Simulation summary

When the (101) facet of Hf$_3$InZn$_2$ (P4/mmm) (11.7 Å thick) is calculated with DFT-HSE06 (remark: doubtful: it includes the strain energy of another functional's geometry), the surface energy σ is 1.8 J/m².

We ran DFT-r2SCAN on the (110) facet of Pt$_3$Zn$_2$ (P4/mmm) (4.0 Å thick) and found that its surface energy σ is 1.8 J/m².

We ran EAM (force field) on the (100) facet of Au$_4$Pd$_2$Ti (C2/m) (4.5 Å thick) and found that its surface energy σ is 1.3 J/m².

We ran PET-MAD-S 1.6 (machine-learned potential) on the (100) facet of IrZn$_8$ (I4/mmm) (12.2 Å thick) and found that its surface energy σ is 1.0 J/m².

When the (100) facet of Au$_2$PdSn$_6$ (C2/m) (5.0 Å thick) is calculated with DFT-HSE06 (remark: doubtful: it includes the strain energy of another functional's geometry), the surface energy σ is 0.6 J/m².

We ran MACE-MPA-0 (machine-learned potential) on the (100) facet of CuSi$_2$Zr (P4/nmm) (7.4 Å thick) and found that its surface energy σ is 1.8 J/m².

We ran PET-OMat-S (machine-learned potential) on the (111) facet of L12 Fe$_3$Ge (8.3 Å thick) and found that its surface energy σ is 1.6 J/m².

We ran DFT-r2SCAN on the (001) facet of Se$_4$Sn$_3$ (C2/m) (18.6 Å thick) and found that its surface energy σ is 0.4 J/m².

We ran vdW-DF-cx on the (100) surface of Al6PAs5 (C2) (12.0 Å film) (remark: doubtful: it includes the strain energy of another functional's geometry) and found that its surface energy σ is 0.9 J/m².

We ran SG4 on the (110) facet of BiInRh (F$\bar{4}$3m) (6.8 Å thick) (remark: doubtful: it includes the strain energy of another functional's geometry) and found that its surface energy σ is 0.9 J/m².

We ran DFT-PBEsol on the (110) facet of Ca$_2$GeZn$_3$ (Pmc2$_1$) (11.4 Å thick) and found that its surface energy σ is 1.2 J/m².

When the (11$\bar{2}$0) facet of Hg$_2$SeTe$_4$Zn$_3$ (R3m) (8.7 Å thick) is calculated with PET-MAD-S 1.6 (machine-learned potential), the surface energy σ is 0.3 J/m².

When the (10$\bar{1}$1) facet of Ag$_2$SrTe$_2$ (P$\bar{3}$m1) (3.5 Å thick) is calculated with HISS (remark: doubtful: it includes the strain energy of another functional's geometry), the surface energy σ is 0.3 J/m².

When the (110) surface of Pt4Au5 (I4/mmm) (18.1 Å film) is calculated with SevenNet-l3i5 (machine-learned potential), the surface energy σ is 1.3 J/m².

We ran DFT-r2SCAN on the (11$\bar{2}$0) facet of AlBNP (P3m1) (4.7 Å thick) and found that its surface energy σ is 1.5 J/m².

We ran DFT-r2SCAN on the (010) surface of SrYCuS3 (P21/m) (7.7 Å film) and found that its surface energy σ is 0.9 J/m².

We ran DFT-HSE06 on the (010) facet of C$_5$Ta$_3$W$_2$ (Immm) (8.8 Å thick) (remark: doubtful: it includes the strain energy of another functional's geometry) and found that its surface energy σ is 1.4 J/m².

When the (110) facet of MnV$_4$W$_3$ (P4/mmm) (4.2 Å thick) is calculated with r2SCAN+rVV10, the surface energy σ is 3.5 J/m².

We ran DFT (LDA) on the (001) facet of SiTiZr (I4/mmm) (7.3 Å thick) (remark: doubtful: it includes the strain energy of another functional's geometry) and found that its surface energy σ is 2.0 J/m².

We ran r2SCAN+SOC on the (100) surface of Ta8Sn (I4/mmm) (4.9 Å film) (remark: doubtful: it includes the strain energy of another functional's geometry) and found that its surface energy σ is 3.1 J/m².

When the (100) facet of Ge$_2$PdZr$_2$ (P4/mbm) (9.9 Å thick) is calculated with DFT-PBEsol, the surface energy σ is 2.0 J/m².

When the (100) facet of AuOY (P4/nmm) (9.5 Å thick) is calculated with DFT-PBEsol, the surface energy σ is 1.1 J/m².

When the (001) facet of Ag$_2$BaGeS$_4$ (I222) (11.9 Å thick) is calculated with DFT-HSE06, the surface energy σ is 0.3 J/m².

We ran HISS on the (010) facet of Au$_5$Cu$_6$Ni (Cmmm) (17.5 Å thick) (remark: doubtful: it includes the strain energy of another functional's geometry) and found that its surface energy σ is 1.2 J/m².